Calculated properties

HSE06 run on luzonite Ga3AlAs4 (P-43m), Ti dopant on a Ga site (Ti(Ga)), chemically ordered alloy (remark: this method missed its lab check on levels) finished: zero phonon line (hole capture at charge -1) = 1.32 eV, relaxation energy (hole capture at charge -1) = 0.10 eV, emission peak if radiative (hole capture at charge -1) = 1.22 eV, emission width at 300 K (hole capture at charge -1) = 0.17 eV